DFT results

Pm-3m ZrIr3(100) on Pnma BaCO3(101) by r2SCAN+rVV10 => shortest nearest-neighbor distance across the interface 2.28 angstrom, interface dipole 2.30 eV
2D heterostructure GaS/PtTeSe by HSE06 with r2SCAN's spin-orbit shift => calculated Eg(PtTeSe) 1.13 eV, calculated Eg(GaS) 3.30 eV
F-43m InAs(100) on P4/nmm Bi2OS2(001) by r2SCAN+rVV10 => separation work 0.404 J/m2, shortest nearest-neighbor distance across the interface 2.79 angstrom, interface dipole 0.337 eV
α-Al (111)/hexagonal Dy (0001) by r2SCAN+rVV10 => separation work 2.66 J/m2, shortest nearest-neighbor distance across the interface 2.91 angstrom, contact potential difference 0.699 eV
P4/nmm ThOS(001) on Pm-3m BaSnO3(100), fit 3 by r2SCAN+rVV10 with HSE06 band edges => Ev(ThOS) - Ev(BaSnO3) 1.16 eV, Ec(ThOS) - Ec(BaSnO3) 0.423 eV
film of cubic ScNiSb (100) on tetragonal SnO (001) by r2SCAN+rVV10 with HSE06 band edges => Ev(ScNiSb) - Ev(SnO) 0.443 eV, Ec(ScNiSb) - Ec(SnO) 0.561 eV
I4/mmm NbGa3(001) on Pnma NaMgF3(010) by r2SCAN+rVV10 with HSE06 band edges (remark: this method failed a lab check: a barrier's change between two metals on one substrate) => ΦBn 2.95 eV, ΦBp 6.66 eV
D03 Fe3Ge, (110) slab by r²SCAN => surface formation energy 1.70 J/m2
film of cubic CoAl2O4 (110) on tetragonal Si3Ge (112) [diamond structure (110)] by r2SCAN+rVV10 with HSE06 band edges => Ev(CoAl2O4) - Ev(Si3Ge) -2.38 eV, Ec(CoAl2O4) - Ec(Si3Ge) 1.88 eV
Pnnm OsSb2(101) on P42/mnm SnO2(110) by r2SCAN+rVV10 with HSE06 band edges => Ev(OsSb2) - Ev(SnO2) 2.44 eV, Ec(OsSb2) - Ec(SnO2) 0.468 eV
Mn4CoNi3Ge4 in Pm, monoclinic by r²SCAN (remark: the magnetic order is undecided) => site magnetic moment (max.) 3.69 Bohr magnetons, magnetic polarization J 0.00 T, Fermi-level spin polarization magnitude 0.00 %, FM stabilisation energy against the most favourable competing order -1 meV per magnetic atom
junction between Al0.1875Ga0.8125N and In0.1875Al0.125Ga0.6875N, coherently strained to (0001)-oriented Al0.1875Ga0.8125N by HSE06 + spin-orbit coupling => Ec(In0.1875Al0.125Ga0.6875N) - Ec(Al0.1875Ga0.8125N) -0.588 eV, calculated Eg(Al0.1875Ga0.8125N) 3.60 eV, calculated Eg(In0.1875Al0.125Ga0.6875N) 2.77 eV
Al2O3 (11−20) (corundum type)–Mo (110) interface by r2SCAN+rVV10 (remark: this method failed a lab check: a work of adhesion's change between two substrates) => ideal work of separation (W_sep) 2.11 J/m2, work of adhesion Wad (at most 2γ_metal) 2.11 J/m2, contact angle θ 112 deg
junction between Mg0.25Zn0.75O and ZnO, coherently strained to (10−10)-oriented In0.3125Al0.6875N by HSE06 + spin-orbit coupling => Ec(ZnO) - Ec(Mg0.25Zn0.75O) -0.311 eV, calculated Eg(Mg0.25Zn0.75O) 3.02 eV, calculated Eg(ZnO) 2.47 eV
film of cubic ZnS (110) on orthorhombic Bi2S3 (100) by r2SCAN+rVV10 with HSE06 band edges => Ev(ZnS) - Ev(Bi2S3) 0.0765 eV, Ec(ZnS) - Ec(Bi2S3) 1.85 eV
cubic AgSbF6 (110)/hexagonal Si3N4 (10-10) by r2SCAN+rVV10 => separation work 1.98 J/m2, shortest nearest-neighbor distance across the interface 1.59 angstrom, interface dipole 0.350 eV
rhombohedral Zr3O (0001) contact on hexagonal WS2 (0001) by r2SCAN+rVV10 with HSE06 band edges (remark: this method failed a lab check: a barrier's change between two metals on one substrate) => ΦBn 0.639 eV, ΦBp 0.865 eV
GdCuAs2 in P4/nmm, tetragonal, (101) slab by r²SCAN => WF 4.53 eV
Cmcm TiSi2(010) on R-3m CdCN2(01-12) by r2SCAN+rVV10 with HSE06 band edges (remark: this method failed a lab check: a barrier's change between two metals on one substrate) => ΦBn 0.751 eV, ΦBp 2.85 eV
orthorhombic PtGe2 (110)/tetragonal LaCuOSe (100) by r2SCAN+rVV10 => shortest nearest-neighbor distance across the interface 1.92 angstrom, interface dipole 1.21 eV
rhombohedral InSe (0001)/zircon-type CaCrO4 (100) by r2SCAN+rVV10 => separation work 0.268 J/m2, shortest nearest-neighbor distance across the interface 3.03 angstrom, interface dipole -0.0303 eV
hexagonal Zr (10-10)/sillenite Bi12GeO20 (100) by r2SCAN+rVV10 => shortest nearest-neighbor distance across the interface 1.93 angstrom, interface dipole -0.167 eV
face-centered cubic Ag (100)/rhombohedral CuGaO2 (01-12) by r2SCAN+rVV10 => shortest nearest-neighbor distance across the interface 2.61 angstrom, interface dipole 0.156 eV
film of tetragonal AlGaAs2 (112) [zincblende (110)] on tetragonal SnO2 (100), fit 2 by r2SCAN+rVV10 with HSE06 band edges => Ev(AlGaAs2) - Ev(SnO2) 3.08 eV, Ec(AlGaAs2) - Ec(SnO2) 1.98 eV
cubic FeCo (110)/fcc Cu (110) by r2SCAN+rVV10 => separation work 3.46 J/m2, shortest nearest-neighbor distance across the interface 2.39 angstrom, contact potential difference 0.368 eV
Lu3Ca/a-HfSiO4 gate stack by r²SCAN (remark: a learned potential made the glass) => metal work function after separation from the dielectric 2.74 eV, unrelaxed interfacial separation energy per unit area 2.86 J/m2
Pm-3m K3OI(100) on F-43m BP(100) by r2SCAN+rVV10 => shortest nearest-neighbor distance across the interface 1.54 angstrom, interface dipole -3.05 eV
monoclinic CuAl (10-1)/cubic KMgF3 (100), fit 2 by r2SCAN+rVV10 (remark: this method failed a lab check: work of separation) => separation work 0.650 J/m2
film of tetragonal InGaP2 (100) [zincblende (110)] on tetragonal GeO2 (110) by r2SCAN+rVV10 with HSE06 band edges => Ev(InGaP2) - Ev(GeO2) 2.09 eV, Ec(InGaP2) - Ec(GeO2) 0.117 eV
CsCl-type SmRh (100)/orthorhombic InS (010), fit 2 by r2SCAN+rVV10 => shortest nearest-neighbor distance across the interface 2.27 angstrom, interface dipole -1.67 eV
monolayer SnSe on TiN(110) by r2SCAN+rVV10 with HSE06 band edges (remark: the sheet didn't stay whole; this method failed a lab check: a barrier's change between two contacts, against spectra) => ΦBn 0.714 eV, ΦBp 0.832 eV
film of tetragonal Si3Ge (112) [diamond structure (110)] on cubic AlSb (110) by r2SCAN+rVV10 with HSE06 band edges => Ev(Si3Ge) - Ev(AlSb) 0.511 eV, Ec(Si3Ge) - Ec(AlSb) -0.218 eV